Compound	Symmetry	Method	Result
cesium hexachlorotungstate(V)	R3̄, No. 148	r²SCAN+U+rVV10	field gradient Vzz (Cs) -2.27 ×10²¹ V/m²; field gradient's asymmetry (Cs) 0.02; quadrupole coupling size (Cs) 0.189 MHz; highest NQR line (Cs) 0.040 MHz; field gradient Vzz (W) -31.6 ×10²¹ V/m²; field gradient's asymmetry (W) 0.01
Sc2Cr2Ge2C	I4/mmm	r²SCAN	field gradient Vzz (C) -0.53 ×10²¹ V/m²; field gradient's asymmetry (C) 0.45
intermetallic FePd₂	I4/mmm, No. 139	r²SCAN	field gradient Vzz (Fe) 0.94 ×10²¹ V/m²; field gradient's asymmetry (Fe) 0.00; field gradient Vzz (Pd) -0.24 ×10²¹ V/m²; field gradient's asymmetry (Pd) 0.00; quadrupole coupling size (Pd) 3.76 MHz; highest NQR line (Pd) 1.13 MHz
GdGeNiSi	Cmcm, No. 63	r²SCAN	field gradient Vzz (Gd) 6.17 ×10²¹ V/m²; field gradient's asymmetry (Gd) 0.66; quadrupole coupling size (Gd) 190 MHz; highest NQR line (Gd) 101 MHz; field gradient Vzz (Ni) -0.67 ×10²¹ V/m²; field gradient's asymmetry (Ni) 0.07
AgBa₄O₁₂Sb₃	Im3̄m, No. 229	r²SCAN	field gradient Vzz (Ag) 0.00 ×10²¹ V/m²; field gradient Vzz (Ba) 0.24 ×10²¹ V/m²; field gradient's asymmetry (Ba) 0.00; quadrupole coupling size (Ba) 1.39 MHz; highest NQR line (Ba) 0.695 MHz; field gradient Vzz (Sb) -31.0 ×10²¹ V/m²
intermetallic Nb₆FeNi	I4/mmm, No. 139	r²SCAN	field gradient Vzz (Fe) -3.44 ×10²¹ V/m²; field gradient's asymmetry (Fe) 0.00; field gradient Vzz (Ni) 0.40 ×10²¹ V/m²; field gradient's asymmetry (Ni) 0.00; quadrupole coupling size (Ni) 1.56 MHz; highest NQR line (Ni) 0.779 MHz
CS₃Sc₈Se₃	R3̄m, No. 166	r²SCAN	field gradient Vzz (C) -0.01 ×10²¹ V/m²; field gradient Vzz (Se) 2.76 ×10²¹ V/m²; field gradient's asymmetry (Se) 0.27; field gradient Vzz (S) 0.78 ×10²¹ V/m²; field gradient's asymmetry (S) 0.61; quadrupole coupling size (S) 1.30 MHz
calcium scandium hafnium sulfide CaSc₂HfS₆	R3, No. 146	r²SCAN	field gradient Vzz (Ca) 1.00 ×10²¹ V/m²; field gradient's asymmetry (Ca) 0.00; quadrupole coupling size (Ca) 0.987 MHz; highest NQR line (Ca) 0.211 MHz; field gradient Vzz (Hf) -0.47 ×10²¹ V/m²; field gradient's asymmetry (Hf) 0.00